At the HSE06 hybrid DFT level, Rh5Ge7 in I4mm shows an electronic density of states near the Fermi level (within about 0.4 eV) of 0.316 states/eV per atom.

According to DFT (PBEsol), Rb2Cd2OSe2 in C2/m has a bulk modulus of 26 GPa.

According to HSE06 hybrid DFT, a neutral Cu interstitial in MnCr2GeS6 in R3 (30-atom cell, from the pure elements) (remark: doubtful: it includes the strain energy of another functional's geometry) has an energy of formation of 0.44 eV.

At the PET-MAD-S 1.6 (machine-learned potential) level, the neutral niobium self-interstitial in Nb2F5 in Im-3m (42-atom cell, Nb-rich) shows an energy of formation of 2.35 eV.